monoclinic Li2CoGeS4 in Pc by r²SCAN → net magnetic moment μ 0.00 Bohr magnetons per atom
chalcopyrite MgSnAs2 by r2SCAN+rVV10 and r2SCAN → Frohlich constant for electrons 0.129, polaron binding energy for electrons 4.1 meV, polaron mass for electrons 0.094 mₑ, hole–LO-phonon Fröhlich coupling αh 0.252, h⁺ polaron binding energy 8.2 meV, mean longitudinal optical phonon energy 32 meV
monoclinic ordered Sn0.75Ge0.25Se in Pm by r²SCAN (remark: signs depend on the cell's orientation) → frequency-doubling coefficient d12 98.4 pm/V, frequency-doubling coefficient d11 35.6 pm/V, frequency-doubling coefficient d32 26.1 pm/V, frequency-doubling coefficient d33 -15.9 pm/V, frequency-doubling coefficient d13 15.2 pm/V, frequency-doubling coefficient d31 10.3 pm/V
orthorhombic YCrGeO5 in Pbam by r2SCAN+U and HSE06 → electronic contribution to the dielectric constant 4.04, lattice contribution to the permittivity ε_latt 8.00, refractive index n 2.01, n_max − n_min 0.083, reflectivity below the band gap 0.113, electronic polarisability 10.6 Å³ per formula unit